DFT results

Task: estimate the PET-OMat-S (machine-learned potential) result for LaGe (Pnma).
Answer: formation energy -0.85 eV/atom